DFT results

[HSE06+D3(BJ)] SbAt₃ (R-3) (remark: doubtful: it includes the strain energy of another functional's geometry): formation energy = -0.50 eV/atom
[DFT-PBEsol] ordered SrSe₀.₇₅Te₀.₂₅ (Pmmm): formation energy = -1.97 eV/atom
[vdW-DF3-opt1] Bi₃AsSe₃ (P2₁/m) (remark: doubtful: it includes the strain energy of another functional's geometry): formation energy = -0.21 eV/atom
[DFT (LDA)] Zr6VSb2 (P-62m) (remark: doubtful: it includes the strain energy of another functional's geometry): formation energy = -0.48 eV/atom
[MACE-MPA-0 (machine-learned potential)] HgZn₂CdSTe₃ (Amm2): formation energy = -0.43 eV/atom
[DFT-HSE06] Ti2NbZn3 (P4/mmm) (remark: doubtful: it includes the strain energy of another functional's geometry): formation energy = -0.13 eV/atom
[DFT (LDA)] InPt₄ (I4/m) (remark: doubtful: it includes the strain energy of another functional's geometry): formation energy = -0.23 eV/atom
[MS2] Te₂SeSO₈ (Cm) (remark: doubtful: it includes the strain energy of another functional's geometry): formation energy = -1.07 eV/atom
[r2SCAN+D3(BJ)] ZrTi2Nb2N5 (I4mm): formation energy = -1.67 eV/atom
[PET-OMat-S (machine-learned potential)] Ga₃AlAu₂Rh₄Mn₂Ti₄ (Fmm2): formation energy = -0.61 eV/atom
[DFT-HSE06] Ni₂IrSb₆ (P-31m) (remark: doubtful: it includes the strain energy of another functional's geometry): formation energy = -0.31 eV/atom
[optPBE-vdW] Mo₄W₅Cr₃V₂Ta₂ (I-42m) (remark: doubtful: it includes the strain energy of another functional's geometry): formation energy = -0.01 eV/atom
[DFT-PBEsol] Pt₄V₃Ta (Fmm2): formation energy = -0.59 eV/atom
[MACE-MPA-0 (machine-learned potential)] MgSrH₄ (Cmc2₁): formation energy = -0.46 eV/atom
[DFT-PBEsol] VHfTa₈B₁₂ (C2/m): formation energy = -0.86 eV/atom
[r2SCAN+D3(BJ)+SOC] CsHgInCl6 (P312) (remark: doubtful: it includes the strain energy of another functional's geometry): formation energy = -1.45 eV/atom